First-principles data

## vacuum-separated HfO₂ (111) slab containing 3 cation layers and constructed from the monoclinic structure (space group P21/c), clean slab
HSE06 on r²SCAN+rVV10 geometries results
remark: not checked against measurements; the k-mesh can miss a band edge
electron affinity (from the bulk band edge, mean of both faces): 2.42 eV